Q: What does PW6B95-D3(BJ)//ωB97X-D3(BJ) give for the abstraction reaction TiBr4 + SiCl3 → TiBr3 + SiBrCl3 in the gas phase (remark: the same calculation in ωB97M-V missed its lab check on transition metals' reaction enthalpies)?
A: The molar reaction enthalpy ΔrH at T = 298 K is -80.5 kJ mol⁻¹.

Task: estimate the r2SCAN result for P at the Σ13 (31-40)[0001] symmetric tilt grain boundary in hcp Ru (substituting on the most open Ru site, one solute atom per 0.83 nm²) (remark: this method missed its lab check).
Answer: energy change on moving the solute from a substitutional site in bulk Ru to the segregation site -0.33 eV

Task: estimate the PBEsol + Boltzmann transport with a constant mean free path result for orthorhombic Au5K3Tl [Imma] (r2SCAN-optimized geometry with lattice parameters a < c < b) (remark: not checked against measurements).
Answer: transverse orbital magnetoresistance Δρ/ρ at Bλ = 100 T nm (averaged over three axes) 4.4 %, transverse orbital magnetoresistance Δρ/ρ at Bλ = 1000 T nm (averaged over three axes) 90 %, longitudinal orbital MR (three-axis average, field × mean free path = 100 T nm) 3.0 % and longitudinal orbital MR (three-axis average, field × mean free path = 1000 T nm) 38 %

Task: estimate the r2SCAN+rVV10 result for RuO4 adsorbed on H-terminated Si(100)-(2×1) with one H per dimer atom (adsorbed as the whole molecule, 0.85 per square nanometre) (remark: the gap nearly closes, so it's sensitive to the cell and method; at best metastable, as a reacted form is lower in r2SCAN+rVV10; a bond of the surface opens).
Answer: vacuum energy level shift on adsorption 0.32 eV

Task: estimate the PBE0-D3(BJ) result for the gas-phase reaction BCpMe2 → BCpMe + Me.
Answer: B-C bond distance to the departing ligand in the reactant complex 1.569 Å, total Wiberg-Mayer bond index to the leaving ligand 1.03, relaxed force constant of the bond that breaks 364 N/m, Bader charge of the leaving ligand in the reactant -0.67 e and electronic bond dissociation energy without fragment relaxation 485 kJ mol⁻¹

Q: What does HSE06 (relaxed in HSE06) give for hydrogen interstitial (H_i) in a-In-Ga-Zn-O with In:Ga:Zn = 3:2:1 (independent structural model 8 with 174 atoms) (remark: a learned potential made the glass; the activation energy is too high, to judge by measurements)?
A: The percolation barrier for migration, referenced to the deepest site, charge +1 is 1.10 eV.

Q: What does r2SCAN on HSE06 geometries give for In on Hf's site next to a vacancy of O in monoclinic HfO2 [P21/c] (charge +2, spin 1/2, on the O site with 3 Hf at a mean 2.08 Å, about C1 symmetry, nucleus: Hf with 7 O at 2.04 to 2.26 Å, 4.56 Å from the atom with the most spin) (remark: the isotropic part lacks core polarization)?
A: The A_iso(¹⁷⁷Hf) is 1.77 MHz and the axial part (A∥ − A_iso)/2 of the ¹⁷⁷Hf hyperfine tensor is 1.63 MHz.

Q: What does rev-vdW-DF2 give for CHC on the mixed nitrogen/titanium-terminated TiN (100) surface?
A: The net atoms-in-molecules (AIM) charge of the adsorbate is -0.67 e, the Δφ on adsorption at 1.07 nm² per adsorbate is 0.56 eV and the maximum harmonic vibrational wavenumber of the adsorbate is 3343 cm-1.

Task: estimate the r2SCAN+rVV10 result for a surface Al atom (bonded to 6 Al, and to Cl and Mo of the adsorbate; 0.4 Å above the adsorbate-free surface's top heavy atom) beside intact adsorbed MoO2Cl2 on bare Al(111) surface (adsorption density 0.91 nm⁻²) (remark: partly dissociated, with a bond stretched by over 18%; at best metastable, as a reacted form is lower).
Answer: shortest Al–Al bond length 2.79 Å, Al-Al bond length (max) 2.90 Å, Al(surface)-Cl(adsorbate) bond distance 2.31 Å and Al(surface)-Mo(adsorbate) bond distance 3.15 Å

Task: estimate the LAK ΔSCF on r2SCAN geometries result for an In atom (neighbours O at 2.13, 2.13, 2.18, 2.22, 2.23 and 2.29 Å; nearest metal Ga at 3.10 Å) in amorphous In-Ga-Zn oxide (In:Ga:Zn = 10:1:1) (defect-free, quenched sample 2) (remark: not checked against measurements; a learned potential made the glass).
Answer: In 3d core-level binding energy shift relative to the In average in the defect-free film 0.17 eV

Q: What does r2SCAN give for an In atom (bonded to 5 O; 2.58 Å from the defect) at interstitial H (charge +1; as a hydroxyl; nearest metals In at 2.6 Å, In at 2.6 Å, In at 2.7 Å, Ga at 2.8 Å and In at 3.0 Å) in amorphous In-Ga-Zn oxide (In:Ga:Zn = 4:2:3) (remark: such values missed their lab check, which had only other elements; a learned potential made the glass)?
A: The ¹¹⁵In NMR quadrupolar coupling parameter C_Q is 233 MHz and the EFG tensor asymmetry is 0.88.

Task: estimate the B2GP-PLYP-D3(BJ)//ωB97X-D3(BJ) result for the gas-phase dissociative electron attachment e⁻ + GaCl2(dmp) → GaCl(dmp) + Cl⁻ (dmp: 3-dimethylaminopropyl) (remark: not checked against measurements).
Answer: thermodynamic threshold energy at 0 K 1.19 eV

Q: What does LDA give for rutile TiO2 ((100) film strained 50% of the way to the lattice of RuO2, space group Pnn2, the ideal rutile cell's axes) (remark: the same calculation in r2SCAN+rVV10 missed its lab check; functionals disagree on how polar it is; the cell is polar, so this may be a frozen ferroelectric's response; r2SCAN+rVV10 missed a lab check of how strain shifts anatase's soft mode; undoped rutile TiO2 comes out much too soft)?
A: The soft phonon frequency for polarization along a is 110 cm-1, the polar soft-mode frequency ωSM along b is 116 cm-1, the frequency of the c-polarised soft phonon is 65 cm-1, the soft-mode fraction of the ionic dielectric constant along a is 0.98, the relative weight of the soft mode in the phonon part of the permittivity (E ∥ b) is 0.98 and the soft-mode dielectric strength normalised to the sum over all polar phonons (E ∥ c) is 1.

Q: What does PBEsol give for beta′-AgZn [Pm-3m] (remark: not checked against measurements)?
A: The squared intraband plasma frequency in energy units, ħ²ω_p² is 91.1 eV².

Task: estimate the r2SCAN result for a Zn atom (bonded to 4 O at 1.96 to 2.10 Å) in a-InGaZnO (In:Ga:Zn = 4:1:1) (quenched sample no. 2, free of defects) (remark: such values missed their lab check; a learned potential made the glass).
Answer: ⁶⁷Zn quadrupole coupling C_Q (eQV_zz/h) 46.8 MHz and EFG tensor asymmetry 0.20

Q: What does r2SCAN give for an O atom (bonded to 2 In, 1 Ga and 1 Zn; 3.58 Å from the defect) at interstitial H (charge -1; as a hydroxyl; nearest metals Ga at 2.4 Å, Zn at 2.6 Å, In at 2.8 Å, Zn at 3.3 Å and Zn at 3.4 Å) in low-density amorphous structure of InGaZnO4 at 4.75 grams per cubic centimetre (remark: not checked against measurements; a learned potential made the glass; metals trap two of the electrons, and in HSE06 such forms are almost never as stable as charge +1; includes a lasting rearrangement of the glass; without the cell's charged background, about 0.2 eV higher per unit of positive charge; with the core hole its sign may differ)?
A: The initial-state O 1s core-level shift (CLS) from the mean O binding energy in the defect-free film is -0.27 eV and the initial-state oxygen 1s core-electron binding energy minus that of the same atom without the defect is -0.21 eV.